Computed values

Calculations on BaAl2Se4 [Cccm] with r²SCAN yield a bulk modulus of 31 GPa.

With PBEsol, we obtain for the (010) surface of Al5NAs4 [Cm] (3.8 Å film) a calculated band gap Eg of 2.00 eV.